Task: estimate the transition-state theory on ωB97M-V//r2SCAN+rVV10 result for the reaction C4H7O2* + H2 → nPrCOOH + H* at a full inhibitor layer of butanoic acid (bound by nPrCOOH + OH* → C4H7O2* + H2O; 3.4 per nm²) on a-SiO$_2$ (4.1 OH/nm²) (10 Pa gas pressure, 1.45 nm² cell) (remark: r2SCAN+rVV10 missed its lab check on layers' densities and losses; a lower path may exist; one patch of a glass that a learned potential made; the loss may only thin the layer; the saddle covers only part of the step; the slab has a lower form).
Answer: log10 of the net rate per site in s⁻¹ at 150 °C, for this reaction in the absence of competing ones -17.5, log10 of the net rate per site in s⁻¹ at 250 °C, for this reaction in the absence of competing ones -13.8, log10 of the net rate per site in s⁻¹ at 350 °C, for this reaction in the absence of competing ones -11.2 and log10 of the net rate per site in s⁻¹ at 450 °C, for this reaction in the absence of competing ones -9.4

Task: estimate the transition-state theory on r2SCAN+rVV10 result for the reaction Mo(C6H6)2 → C12H11Mo* + H* (by C-H scission) at a full inhibitor layer of aniline (bound by aniline → C6H6N* + ½ H2; 2.7 per nm²) on bare W(110) (1.48 nm² cell, gas at 10 Pa) (remark: not checked against measurements; a structure isn't fully relaxed; assumes that the H is carried off; the inhibitors move aside, over an unknown barrier; with estimated vibrations).
Answer: log10 of the net rate per site in s⁻¹ at 150 °C, for this reaction in the absence of competing ones -2.5, log10 of the net rate per site in s⁻¹ at 250 °C, for this reaction in the absence of competing ones -2.1 and log10 of the net rate per site in s⁻¹ at 350 °C, for this reaction in the absence of competing ones -1.9

Task: estimate the transition-state theory on ωB97M-V//r2SCAN+rVV10 result for the reaction Hf(NMe2)4 → HfC8H24N4(H)* (in which the surface's O-H bond parts, with what it took from the surface in brackets; Hf(NMe2)4 = tetrakis(dimethylamido)hafnium) at a full inhibitor layer of (dimethylamino)dimethyl(3,3,3-trifluoropropyl)silane (bound by SiMe2(C2H4CF3)(NMe2) + H* → SiC5H10F3* + C2H7N; 1.7 per nm²), less one molecule per cell, on a-HfO$_2$ (6.7 OH/nm²) (10 Pa gas pressure, 1.19 nm² cell) (remark: not checked against measurements; one patch of a glass that a learned potential made; with estimated vibrations).
Answer: log10[k(250 °C)/s⁻¹] for the adsorbed precursor state reacting 7.3

Q: What does transition-state theory on r2SCAN+rVV10 give for the reaction [C5H7O2]* + HfCp(OMe)3 → OMe* + [C5H7O2]Hf(C5H5)(OMe)2* (HfCp(OMe)3 = (cyclopentadienyl)trimethoxohafnium) at a full inhibitor layer of acetylacetone (enol) (bound by Hacac → C5H7O2* + ½ H2; 2.7 per nm²) on bare Cu(111) slab (10 Pa gas pressure, 1.48 nm² cell) (remark: not checked against measurements; a higher saddle may lie on the way; an unconfirmed saddle; with estimated vibrations)?
A: The k$_B$ T² d ln k/dT for the reaction from the adsorbed state at 250 °C is 0.88 eV, the log10 of the pre-exponential factor for the reaction from the adsorbed state in s⁻¹ at 250 °C is 10.5, the log10[k(250 °C)/s⁻¹] for the adsorbed precursor state reacting is 2.1 and the log10 of the forward turnover frequency in s⁻¹ at 250 °C, neglecting the reverse reaction is -7.1.

Task: estimate the RPBE//r2SCAN+rVV10 result for the reaction C8H18O3P* + H2 → OctPO3H2 + H* at a full inhibitor layer of octylphosphonic acid (bound by OctPO3H2 → PC8H18O3* + ½ H2; 5.0 per nm²) on bare TiN(100) (1.78 nm² cell) (remark: r2SCAN+rVV10 missed its lab check on layers' densities and losses; the saddle may be that of another motion).
Answer: activation energy E$_a$ referenced to the adsorbed state 1.56 eV and transition-state energy relative to the separated reactants 1.99 eV

Q: What does transition-state theory on HSE06-D3(BJ)//r2SCAN+rVV10 give for the reaction [C2H5O]* + MoF6 → F* + [C2H5O]MoF5 at a full inhibitor layer of ethanol (bound by EtOH + OH* → C2H5O* + H2O; 5.4 per nm²), less one molecule per cell, on a-Al$_2$O$_3$ (7.2 OH/nm²) (10 Pa gas pressure, 1.11 nm² cell) (remark: not checked against measurements; from a constrained structure, not a true saddle; one patch of a glass that a learned potential made; the slab has a lower form; with estimated vibrations)?
A: The log10 of the net rate per site in s⁻¹ at 250 °C, for this reaction in the absence of competing ones is 0.6, the log10 of the net rate per site in s⁻¹ at 400 °C, for this reaction in the absence of competing ones is 0.1 and the log10 of the net rate per site in s⁻¹ at 550 °C, for this reaction in the absence of competing ones is -0.1.

Q: What does transition-state theory on optB88-vdW//r2SCAN+rVV10 give for the reaction N-H* + Ir(acac)3 → N-Ir(acac)2* + Hacac (Ir(acac)3 = tris(acetylacetonato)iridium) on amorphous Si3N4 with 4.3 NH2 and 4.3 NH per nm² (2.33 nm² cell, gas at 10 Pa) (remark: r2SCAN+rVV10 missed its lab check on sticking probabilities; its edge-sharing tetrahedra may be unusually reactive; one patch of a glass that a learned potential made; the slab has a lower form)?
A: The log10 of the net rate per site in s⁻¹ at 150 °C, for this reaction in the absence of competing ones is -9.7, the log10 of the net rate per site in s⁻¹ at 250 °C, for this reaction in the absence of competing ones is -8.5, the log10 of the net rate per site in s⁻¹ at 350 °C, for this reaction in the absence of competing ones is -7.6 and the log10 of the net rate per site in s⁻¹ at 450 °C, for this reaction in the absence of competing ones is -7.0.

Task: estimate the rev-vdW-DF2//r2SCAN+rVV10 result for the reaction CoCp2 → Co(C5H5)* + C5H5* (CoCp2 = bis(cyclopentadienyl)cobalt) at a full inhibitor layer of butanethiol (bound by BuSH → C4H9S* + ½ H2; 5.7 per nm²), less one molecule per cell, on bare Ru(0001) (1.57 nm² cell) (remark: not checked against measurements; from a constrained structure, not a true saddle; the true top may be higher).
Answer: transition-state energy relative to the separated reactants 1.35 eV, activation energy E$_a$ referenced to the adsorbed state 1.81 eV and E$_{TS}$(inhibited) − E$_{TS}$(uninhibited), each at its best site 2.38 eV

Task: estimate the transition-state theory on rev-vdW-DF2//r2SCAN+rVV10 result for tetrakis(dimethylamido)hafnium adsorbed on a full inhibitor layer of 3-hexyne (bound by hexyne + H* → C6H11*; 2.7 per nm²), less one molecule per cell, on amorphous WO$_3$, OH coverage 4.1 nm⁻² (native WOx model) (slab cell with a surface area of 1.46 nm²) (remark: not checked against measurements; one patch of a glass that a learned potential made; with estimated vibrations).
Answer: Arrhenius activation energy of molecular desorption at 250 °C 0.73 eV, log10 of the first-order rate constant for molecular desorption in s⁻¹ at 150 °C 10.4 and log10 of the first-order rate constant for molecular desorption in s⁻¹ at 250 °C 12.0